First-principles data

ωB97X-D3(BJ) run on gaseous Ag(OH)⁺, doublet, cation of: hydroxosilver finished: Ag-O distance = 2.268 Å